DFT results

compound; space group; system; functional; remark; result
the reaction Ni(iPr-dad)2(g) + 2 SiH4(g) → NiSi2(s) + iPr-dad(g) + CH3CHCH2(g) + CH2CCH2(g) + 2 HCN(g) + 6 H2(g); -; iPr-dad: 1,4-diisopropyl-1,4-diazabutadiene; ωB97M(2) with measured sublimation enthalpies and rev-vdW-DF2's formation energy of the solid; the same calculation in ωB97M-V missed its lab check; ΔH(298 K) of reaction 3.94 eV
Cu bulk crystal; Fm-3m; etch reaction Cu(s) + HCl(g) + PMe3(g) → CuCl(PMe3)(g) + 0.5 H2(g); r²SCAN+rVV10; -; energy change of the overall reaction per etched atom -0.21 eV
ScBr* on Al/Sc-terminated Al3Sc(111); -; -; rev-vdW-DF2; this method missed its lab check; E_f [reference phases: Sc(s), HBr(g), H2(g)] -2.36 eV
bilayer of PtSSe (S-Pt-Se from the bottom) on H-MoTe2 midway between AbA BcA and AbA CaB stacking; -; site order bottom to top, uppercase = anion, coherently strained layers; rev-vdW-DF2; not checked against measurements; potential step (top vacuum minus bottom vacuum) 309.8 mV
bare Mo(110); -; "C atom (bonded to 2 H and 2 C; C-C 1.52 Å) of intact adsorbed BuNH2, coverage 0.89 per nm²"; RPBE ΔSCF on r²SCAN+rVV10 geometries; "its lab check passed, but had no case like this; the hole is probably overscreened in this small cell"; BE(C 1s) relative to the Fermi edge with single-line experimental calibration 285.18 eV
3-layer MoS2 with AbA CaC AcA stacking; -; stacking sequence read from the bottom up, capital letters denote anions; HSE06 on r²SCAN+rVV10 geometries; not checked against measurements; "fraction of the CBM state localized on layer 2 from the bottom 100 %; fraction of the CBM state localized on layer 3 from the bottom 0.00 %"
bare TiN(100) versus amorphous SiO2 with 4.1 OH per nm²; -; "initial uptake of RuO4 after the inhibitor benzenethiol (100 Pa; a layer with a one-molecule gap in each cell wherever it stays), P_prec = 10 Pa"; transition-state theory on optB88-vdW//r²SCAN+rVV10 (no better than guessing on published processes); "r2SCAN+rVV10 missed its lab check on sticking probabilities; first steps on ideal surfaces, not a film's selectivity; one patch of a glass that a learned potential made; the limits are for a further step that takes 1 s or no time; the slab has a lower form; this approach missed its lab check on selectivity; uptake on TiN(100) is rough"; "lower limit of log10 of the uptake rate on TiN(100) over that on SiO2 at 150 °C 10.1; lower limit of log10 of the uptake rate on TiN(100) over that on SiO2 at 250 °C 9.0; lower limit of log10 of the uptake rate on TiN(100) over that on SiO2 at 350 °C 8.2; upper limit of the base-10 logarithm of the uptake rate on TiN(100) relative to SiO2 at 150 °C 22.2; upper limit of the base-10 logarithm of the uptake rate on TiN(100) relative to SiO2 at 250 °C 21.1; upper limit of the base-10 logarithm of the uptake rate on TiN(100) relative to SiO2 at 350 °C 20.3"
(11-25) symmetric tilt boundary about the [1-100] axis in hexagonal close-packed Ti; -; -; PBEsol; "not checked against measurements; a lower structure may exist; the work of separation may be too high; may not be converged; may depend on the cell's size; the boundary is a wide layer"; work of separation of the interface 4.12 J/m²
N_O in amorphous Ga-Zn oxide (Ga:Zn = 2:1); -; site: O, original bonds: O–Ga 1.83 Å, O–Ga 1.94 Å, O–Zn 2.09 Å; HISS; "a learned potential made the glass; not checked against measurements, and a related check on crystals missed; one site in one model; includes a lasting rearrangement of the glass"; "transition level (+/-) below Ec 2.06 eV; transition level (+/-) above Ev 2.19 eV"
initially clean Ru(0001) after adsorption of 5.3 H atoms per nm²; -; reaction 1/2 H2(g) → H(surface), 0.76 nm² supercell; rev-vdW-DF2//r²SCAN+rVV10; r2SCAN+rVV10 missed its lab check; "avg. reaction energy, zero to current coverage -0.60 eV; mean reaction energy between 4.0 nm⁻² and this coverage -0.57 eV"
reaction Al(C2H5)2(EtCp)* → Al(C2H5)2* + (EtCp)* on Al/Ni-terminated NiAl(110); -; -; harmonic transition-state theory on rev-vdW-DF2; "this method missed its lab check on barriers; only an estimate, as no saddle converged"; "log10 kb (s⁻¹ per site, unit coverages) at 300 °C 6.5; log10 of the probability of reaction per surface impingement from the gas at 300 °C 0.0"
Si(111), with one F on each top Si atom; -; etch step (*Si)3SiF + FNO(g) → (*Si)2SiF2 + *Si(NO) (FNO breaking the Si-Si back bond), 1.15 nm² cell; r²SCAN+rVV10; -; ZPE correction to the adsorption energy before reaction 0.02 eV
non-crystalline InGaZnO4; -; "O atom (bonded to 4 Zn; 2.74 Å from the defect) at interstitial H (charge -1; as H on metal; nearest metals Zn at 1.6 Å, Zn at 1.7 Å, Zn at 3.0 Å, Ga at 3.1 Å and Zn at 3.2 Å)"; HSE06 on r²SCAN geometries; "such values missed their lab check; a learned potential made the glass; usually not the lowest form at this charge"; oxygen-17 quadrupolar coupling C_Q -2.03 MHz
LaF3 (0001); -; reaction La(CH3COO)2* + F* → La vacancy + LaF(CH3COO)2(g) at a top La atom (originally bonded to 9 F), 1.33 nm² supercell; HSE06-D3(BJ)//r²SCAN+rVV10; not checked against measurements; ΔE_des of the etch product 5.87 eV
gas-phase reaction [Ca(Me-amd)2]2 → 2 Ca(Me-amd)2; -; Me-amd: N,N'-dimethylacetamidinato; ωB97M-V//PBE0-D3(BJ); not checked against measurements; "ΔH_diss(298 K) 180.2 kJ mol⁻¹; reaction Gibbs energy, ΔrG, at T = 298 K and p = 1 bar 124 kJ mol⁻¹; reaction Gibbs energy, ΔrG, at T = 500 K and p = 1 bar 84 kJ mol⁻¹; reaction Gibbs energy, ΔrG, at T = 700 K and p = 1 bar 43 kJ mol⁻¹"
amorphous Ta2O5 with 4.7 OH per nm²; -; "reaction O-[C3H9Si]* + MoCl5 → O-MoCl4* + [C3H9Si]Cl at a full inhibitor layer of (dimethylamino)trimethylsilane (bound by SiMe3(NMe2) + H* → SiC3H9* + C2H7N; 3.9 per nm²), less one molecule per cell,, 1.27 nm² cell"; r²SCAN+rVV10; "not checked against measurements; one patch of a glass that a learned potential made; the slab has a lower form"; "apparent barrier (transition state vs. separated reactants) 2.01 eV; reaction barrier from the adsorbed state 2.53 eV; ΔE, separated reactants → adsorbed products 0.19 eV; E(separated products) − E(separated reactants) -0.23 eV"
bare W(110); -; "Mo(CO)6 adsorbed on a full inhibitor layer of acetylacetone (enol) (bound by Hacac → C5H7O2* + ½ H2; 2.7 per nm²), less one molecule per cell,, 1.48 nm² cell"; r²SCAN+rVV10; "not checked against measurements; the adsorbed molecule has taken so much charge that it has all but reacted"; adsorption energy of the intact molecule, negative when bound -5.46 eV
gas-phase reaction Al(acac)Cl2 → Al(acac)Cl + Cl; -; acac: acetylacetonate; CCSD(T)//PBE0-D3(BJ); not checked against measurements; reaction enthalpy at 298 K 508.9 kJ mol⁻¹
(101) face of alpha-cristobalite SiO2 carrying 4.9 hydroxyls per square nanometre as single silanols; -; "Cl atom (in Cl2HHfO; bonded to Hf; one of 2 alike) of the adsorbed product of the step O-HfCl3* + H2O → O-HfCl2(OH)* + HCl (earlier: HfCl4 binds at O-H and loses Cl as HCl), adsorbate coverage of 0.61 per nm²"; r²SCAN+rVV10; the product may have lower forms; "d(Cl–Hf) 2.34 Å; vertical offset Δz from the highest non-H atom of the pre-adsorption surface 2.9 Å"
gas-phase reaction Nb(iPr)F4 → NbF4 + iPr; -; -; r²SCAN-D4//PBE0-D3(BJ); not checked against measurements; enthalpy of bond dissociation at 298 K 204.0 kJ mol⁻¹
wurtzite ZnO; -; Ag dopant on a Zn site, net spin moment: 2 μB for charge +1, 1 μB for charge 0; DD-r²SCAN; "from an extrapolated curve; such barriers missed their lab check, and real ones can be far lower"; "electron capture barrier Eb (classical, CCD, initial charge state q = +1) 1.93 eV; ΔEb for hole capture, q = 0 (classical, from potential energy curves along the configuration coordinate) 0.01 eV"
near-interface C dangling bond with three Si neighbours in SiO2 on the polar 4H-SiC surfaces; -; 0.8 Å into the 4H-SiC from interface 2, the C face, (000-1), of 4H-SiC against SiO2, total charge +1, reaction: among the atoms of C-H + H in a bond of the channel, a step that breaks C-H and Si-H and forms C-H and C-Si; HSE06 + transition-state theory with a kT/h prefactor; "one path at one site in one model; a more direct path may be much lower; the reactants have a lower arrangement; this method missed its lab check"; "decadic logarithm of the forward rate constant in 1/s, corrected for zero-point energy, at 125 °C 5.6; decadic logarithm of the forward rate constant in 1/s, corrected for zero-point energy, at 400 °C 8.8"
interstitial O in the subsurface of Al-terminated Al3Ta(110); -; O areal density 1.4 nm⁻², energetically preferred site in the top 2.15 Å of the solid; BEEF-vdW on rescaled rev-vdW-DF2 geometries; the same calculation in rev-vdW-DF2 missed its lab check on pure metals; "E_abs(O) relative to gas-phase H2O minus H2 (negative = energetically favorable) 0.61 eV; energy relative to adsorbed O 2.15 eV"
reaction Ir(CH3NC(CH2)NCH3)* → Ir* + CH3NC(CH2)NCH3* on Si-terminated IrSi(011) (axes b < a < c); -; -; harmonic transition-state theory on optB88-vdW//rev-vdW-DF2; the same calculation in rev-vdW-DF2 missed its lab check on barriers; "log10 of the forward rate constant in s⁻¹ at 200 °C -0.2; log10 of the forward rate constant in s⁻¹ at 300 °C 2.2; log10 of the forward rate constant in s⁻¹ at 400 °C 3.8; log10 kb (s⁻¹ per site, unit coverages) at 300 °C 8.9"
gaseous BF3(PMe3); -; name: trifluoro(trimethylphosphine)boron; binary-encounter-Bethe (BEB) theory on Hartree-Fock orbitals with an ωB97M-V threshold; not checked against measurements; "k_ion (Maxwellian electrons, kBT = 2 eV) 1.3e-16 m³/s; k_ion (Maxwellian electrons, kBT = 3 eV) 1.3e-15 m³/s; k_ion (Maxwellian electrons, kBT = 5 eV) 1.1e-14 m³/s; k_ion (Maxwellian electrons, kBT = 10 eV) 7.6e-14 m³/s"
the reaction CH3C(N)NC* → CH3CN* + CN* on Ir(111); -; -; harmonic transition-state theory on r²SCAN+rVV10//rev-vdW-DF2; the same calculation in rev-vdW-DF2 missed its lab check on barriers; "log10 of the forward rate constant in s⁻¹ at 200 °C 4.1; log10 of the forward rate constant in s⁻¹ at 300 °C 5.9; log10 of the forward rate constant in s⁻¹ at 400 °C 7.1; log10 kb (s⁻¹ per site, unit coverages) at 300 °C 7.3"
decomposition of surface-bound CH4 to surface-bound CH3 and hydrogen adatom on Pt(111); -; -; rev-vdW-DF2; this method missed its lab check; "intrinsic activation energy of the surface step, from the adsorbed reactant 0.66 eV; TS energy vs. gas-phase reactant 0.51 eV"
gaseous GaMe2(CH2tBu); -; name: dimethyl(neopentyl)gallium; ωB97X-D3(BJ); -; "r(Ga-C) (center to ligand) 1.977 Å; smallest C–Ga–C bond angle 117 deg; max. bond angle C-Ga-C 126 deg"
amorphous 1:3:2 indium-gallium-zinc oxide; -; "O atom (neighbours Ga at 1.92 Å (which has 4 O), Ga at 1.93 Å (4 O), In at 2.14 Å (5 O); 2.51 Å from the defect) at an O vacancy (charge +2; the missing O was bonded to 1 In and 3 Ga; nearest metals Ga at 2.2 Å, In at 2.3 Å, Ga at 2.5 Å, Ga at 2.6 Å and Ga at 3.0 Å)"; r²SCAN with a full core hole; "such values missed their lab check; a learned potential made the glass"; "E_onset(with defect) − E_onset(without defect) for the same atom's O K-edge absorption -0.38 eV; shift of the intensity-weighted mean energy of the O K-edge absorption vs. the same atom with the defect absent 0.10 eV"
amorphous 4:1:1 indium-gallium-zinc oxide; -; "O atom (neighbours Ga at 1.94 Å (which has 4 O), Ga at 1.98 Å (3 O), In at 2.23 Å (6 O), In at 2.41 Å (5 O); 1.71 Å from the defect) at an O vacancy (charge 0; the missing O was bonded to 1 In and 2 Ga; nearest metals Ga at 1.4 Å, In at 1.9 Å, Ga at 2.0 Å, In at 3.5 Å and In at 3.6 Å)"; HSE06 on r²SCAN geometries; "such values missed their lab check; a learned potential made the glass"; "oxygen-17 quadrupolar coupling C_Q 2.85 MHz; asymmetry ηQ of the quadrupole coupling tensor 0.46"
glassy Na2Si2O5; -; reaction Si-O + H2O → Si-OH + H-O of one molecule with one Si-O bond, average of 3 typical bonds; r²SCAN+rVV10; "barely checked against measurements; a learned potential made the glass; probably about 0.2 eV too low, to judge by coupled cluster on molecules; the search is unsure in glasses with a metal; at some sites the attacked bond doesn't fully break; at some sites it includes a lasting rearrangement of the glass; at some sites a higher saddle may lie on the way"; reaction barrier measured from the free molecule and the empty glass 1.06 eV
4H-SiC; -; S dopant on a C site, polytype 4H, site C_h, q = +2, N_def = 1E20 cm^-3, carrier scattering excluded; r²SCAN + T-matrix and Boltzmann transport; this method missed its lab check on dopants that give free carriers; "mean phonon-defect scattering rate at 2 THz (mass perturbation only) 0.037 ns⁻¹; mean phonon-defect scattering rate at 3 THz (mass perturbation only) 0.20 ns⁻¹; mean phonon-defect scattering rate at 4 THz (mass perturbation only) 0.71 ns⁻¹; mean phonon-defect scattering rate at 6 THz (mass perturbation only) 5.2 ns⁻¹; mean phonon-defect scattering rate at 8 THz (mass perturbation only) 32 ns⁻¹; mean phonon-defect scattering rate at 12 THz (mass perturbation only) 18 ns⁻¹"